With LDA, we obtain for LaCaAuAg (space group F4̄3m) an average volume per atom of 24 Å^3/atom.
Calculations on Nb₃W₅ (space group C2) with SevenNet-l3i5 (machine-learned potential) yield an average volume per atom of 17 Å^3/atom.